Simulation summary

crystal & case & functional & remark & quadrupole coupling C_Q of ¹¹⁵In [MHz] \\
\hline
amorphous InGaZnO4 (cooled at 270 K/ps) & In atom (bonded to 5 O; 3.92 Å from the defect) at an O vacancy (charge 0; the missing O was bonded to 1 In and 2 Ga; nearest metals Ga at 1.7 Å, In at 2.0 Å, Ga at 2.1 Å, Ga at 3.0 Å and Zn at 3.3 Å) & LAK on r2SCAN geometries & such values missed their lab check, which had only other elements; a learned potential made the glass; the sign means little, as η is near 1 & -101 \\